## Ni6Zn5Ge in Immm, no. 71
r²SCAN results
states at the Fermi level per eV per atom of its element (Ni 3d): 0.46
states at the Fermi level per eV per atom of its element (Zn 3d): 0.009
states at the Fermi level per eV per atom of its element (Ge 4s): 0.038
states at the Fermi level per eV per atom of its element (Ge 4p): 0.42

## Nb5Ni in Cmmm, no. 65
r²SCAN results
states at the Fermi level per eV per atom of its element (Nb 4d): 0.70
states at the Fermi level per eV per atom of its element (Ni 3d): 0.72

## Zr3Ru2Ir in P4/mmm, no. 123
r²SCAN results
states at the Fermi level per eV per atom of its element (Zr 4d): 0.34
states at the Fermi level per eV per atom of its element (Ru 4d): 0.42
states at the Fermi level per eV per atom of its element (Ir 5d): 0.47

## LaYZr2 in P4mm, no. 99
r²SCAN results
states at the Fermi level per eV per atom of its element (La 5d): 0.77
states at the Fermi level per eV per atom of its element (La 4f): 0.091
states at the Fermi level per eV per atom of its element (Y 4d): 0.80
states at the Fermi level per eV per atom of its element (Zr 4d): 0.99